Calculations on the a-Ta₀.₈Ti₀.₂O₂.₀₆N₀.₂₃/4H-SiC interface with dielectric-dependent PBE0 (remark: a learned potential made the glass) yield a computed insulator bandgap E_g of 4.744 eV. Calculations on the a-Sn₀.₆Sr₀.₄O₁.₆/4H-SiC interface with dielectric-dependent PBE0 (remark: a learned potential made the glass) yield a computed insulator bandgap E_g of 4.157 eV. With dielectric-dependent PBE0, we obtain for the a-Si₀.₈In₀.₂O₁.₁₆N₀.₅/GaN interface (remark: a learned potential made the glass) a computed insulator bandgap E_g of 5.260 eV. With dielectric-dependent PBE0, we obtain for the a-Sn₀.₈Hf₀.₂O₂/4H-SiC interface (remark: a learned potential made the glass) a computed insulator bandgap E_g of 3.603 eV. Calculations on amorphous Ta0.8Mg0.2O1.34N0.57 on GaN with dielectric-dependent PBE0 (remark: a learned potential made the glass) yield a computed insulator bandgap E_g of 3.915 eV. Calculations on amorphous Ta0.9Al0.1O2.4 on Ge with dielectric-dependent PBE0 (remark: a learned potential made the glass; this method failed its lab check) yield a computed insulator bandgap E_g of 5.746 eV. Calculations on amorphous Al0.6Mg0.4O1.3 on SiGe with dielectric-dependent PBE0 (remark: a learned potential made the glass; this method failed its lab check) yield a computed insulator bandgap E_g of 6.853 eV. With dielectric-dependent PBE0, we obtain for the a-Ba₀.₅P₀.₅O₁.₅N₀.₁₇/GaN interface (remark: a learned potential made the glass) a computed insulator bandgap E_g of 6.965 eV. With dielectric-dependent PBE0, we obtain for the a-Ti₀.₈Al₀.₂O₁.₉/1L-MoSe₂ interface (remark: a learned potential made the glass; this method failed its lab check) a computed insulator bandgap E_g of 4.718 eV. With dielectric-dependent PBE0, we obtain for the a-Al₀.₈In₀.₂O₁.₅/4H-SiC interface (remark: a learned potential made the glass) a computed insulator bandgap E_g of 5.574 eV. Calculations on the a-Al₀.₅Dy₀.₅O₁.₀₉N₀.₂₇/4H-SiC interface with dielectric-dependent PBE0 (remark: a learned potential made the glass; 4f levels left out) yield a computed insulator bandgap E_g of 4.863 eV. Calculations on the a-Y₀.₉Hf₀.₁O₁.₅₅/SiGe₃ interface with dielectric-dependent PBE0 (remark: a learned potential made the glass; this method failed its lab check) yield a computed insulator bandgap E_g of 5.746 eV.